Simulation summary

## monoclinic Mg₃ZnGe₄O₁₂ in C2, monoclinic
LDA results
remark: doubtful: it includes the strain energy of another functional's geometry
mixing enthalpy with respect to C2/c MgGeO₃ and C2/c ZnGeO₃: -0.996 meV per atom